DFT results

Calculations on Mn solute at the coincidence interface between Ru(0001) and Ti(0001) (1.01 nm² of interface per solute atom, supercell with 16:13 surface cells, rotation angle 13.9°, in-plane strains in Ti of 2.2% and 2.2%) with DFT-PBEsol (remark: the same calculation in r2SCAN missed its lab check; an idealized interface, with no sites tried inside the Ti; the conductor would break within itself first) yield an effect of solute on work of separation, per solute atom, Rice-Wang (positive = cohesion-enhancing, negative = embrittling), Ru-side fracture surface carrying the solute of -0.11 eV.

Calculations on interfacial P at coincident Cu(111)/Ti(0001) (0.66 nm² of interface per solute atom, supercell with 4:3 surface cells, rotation angle 30°, in-plane strains in Ti of -0.6% and -0.6%) with DFT-PBEsol (remark: the same calculation in r2SCAN missed its lab check; an idealized interface, with no sites tried inside the Ti; the conductor would break within itself first) yield an effect of solute on work of separation, per solute atom, Rice-Wang (positive = cohesion-enhancing, negative = embrittling), Cu-side fracture surface carrying the solute of -0.22 eV.

With RPBE, we obtain for palladium at the coincidence-lattice interface of molybdenum (110) with the nitrogen-terminated (111) face of TiN (area per solute 0.98 nm², supercell with 14:13 surface cells, rotation angle 0.8°, in-plane strains in TiN of 0.2% and -2.7%) (remark: the same calculation in r2SCAN missed its lab check; an idealized interface, with no sites tried inside the TiN; the fracture surfaces are metastable) a Rice-Wang embrittlement energy per solute atom, signed negative for embrittlers and positive for cohesion enhancers, solute ending up on the TiN fracture surface of 0.78 eV.

Calculations on tungsten at the coincidence-lattice interface of copper (111) with the tantalum-terminated (0001) face of WC-type TaN (area per solute 0.66 nm², supercell with 4:3 surface cells, rotation angle 30°, in-plane strains in TaN of -0.6% and -0.6%) with DFT-PBEsol (remark: the same calculation in r2SCAN missed its lab check; an idealized interface, with no sites tried inside the TaN; the conductor would break within itself first) yield an effect of solute on work of separation, per solute atom, Rice-Wang (positive = cohesion-enhancing, negative = embrittling), Cu-side fracture surface carrying the solute of 1.03 eV.